Computed values

1. Sr4Ag3Sn in #25, +1% biaxial strain in the (001) plane: DFT (PBEsol) volume 31.6 Å³ per atom